According to RPBE//r2SCAN+rVV10, the reaction Co* + N2H4(g) → Co(N2H4)* at a top Co atom (originally bonded to 5 Cl) on (101̄4) facet of CoCl₂ (periodic surface cell, 1.49 nm² in area) (remark: not checked against measurements; its electronic state is in doubt) has a reaction energy of the ligand's uptake of -0.58 eV.

According to ωB97M-V//r2SCAN+rVV10, the reaction Al* + N2H4(g) → Al(N2H4)* at a top Al atom (originally bonded to 6 F) on 6-fold site of α-AlF₃(011̄2) (periodic surface cell, 1.92 nm² in area) (remark: not checked against measurements; a state may be metastable) has a reaction energy of the ligand's uptake of -2.60 eV.

According to rev-vdW-DF2//r2SCAN+rVV10, the reaction Mn* + N2H4(g) → Mn(N2H4)* at a top Mn atom (originally bonded to 5 Cl) on (101̄4) facet of MnCl₂ (periodic surface cell, 1.58 nm² in area) (remark: not checked against measurements) has a reaction energy of the ligand's uptake of -1.04 eV.

At the ωB97M-V//r2SCAN+rVV10 level, the reaction Ca* + F* + H2(g) → CaH* + HF(g) at a top Ca atom (originally bonded to 7 F) on (111) facet of CaF₂ (periodic surface cell, 1.52 nm² in area) (remark: not checked against measurements) shows a reaction energy of the ligand's uptake of 2.42 eV.

At the HSE06-D3(BJ)//r2SCAN+rVV10 level, the reaction La* + Cl* + iPrOH(g) → La(OiPr)* + HCl(g) at a top La atom (originally bonded to 8 Cl) on (101̄0) facet of LaCl₃ (periodic surface cell, 1.96 nm² in area) (remark: not checked against measurements) shows a reaction energy of the ligand's uptake of 0.43 eV.

According to rev-vdW-DF2//r2SCAN+rVV10, the reaction Mg* + F* + H(Me2amd)(g) → Mg(Me2amd)* + HF(g) (Me2amd = N,N'-dimethylacetamidinate) at a top Mg atom (originally bonded to 5 F) on (110) facet of MgF₂ (periodic surface cell, 1.58 nm² in area) (remark: not checked against measurements) has a reaction energy of the ligand's uptake of 0.47 eV.

According to HSE06-D3(BJ)//r2SCAN+rVV10, the reaction Sn(Me2amd)2* + F* + H(Me2amd)(g) → Sn(Me2amd)3* + HF(g) (Me2amd = N,N'-dimethylacetamidinate) at a top Sn atom (originally bonded to 5 O and 1 F) on fluorine-terminated rutile SnO₂(110) at 9.3 F nm⁻² (periodic surface cell, 1.29 nm² in area) (remark: not checked against measurements; a state may be metastable; crowded by its periodic images; sensitive to the slab's thickness) has a reaction energy of the ligand's uptake of 1.80 eV.

At the r2SCAN+rVV10 level, the reaction La* + F* + NH3(g) → La(NH2)* + HF(g) at a top La atom (originally bonded to 9 F) on (0001) facet of LaF₃ (periodic surface cell, 1.33 nm² in area) (remark: not checked against measurements) shows a reaction energy of the ligand's uptake of 1.53 eV.